Calculated properties

Crystal  Space group  System  Theory  ΔV/V [%]
corundum-type gallium(III) oxide  -  under 3 GPa  PBEsol  -1.312
Si3C2Ge  P3m1  at 2 GPa  PBEsol  -1.283
In4AlPSb4  P4mm  under 2 GPa  PBEsol  -4.078
NbSiC2  P63mc  under 10 GPa  PBEsol  -4.463